## one H sitting in an O vacancy of amorphous In-W oxide having In:W = 5:1, charge -1, with H bonded to In at 1.80 Å, In at 2.01 Å, and 2.46 Å from the nearest O
r2SCAN results
remark: a learned potential made the glass; this method's wavenumbers just missed their lab check
highest harmonic wavenumber of H: 1592 cm-1
Bader charge of H: -0.45 e